Q: What does DFT-PBEsol give for the (10-10) facet of CaIrSn (space group No. 189) (6.2 Å thin film)?
A: The density of states within about 0.2 eV of the Fermi level is 0.296 states/eV per atom.

Q: What does DFT-PBEsol give for Co at the Cu position (Co_Cu) (site 1 of 2) in Cu3BiS4 (space group No. 121) (16.7% Co doping)?
A: The density of states within about 0.4 eV of the Fermi level is 0.573 states/eV per atom.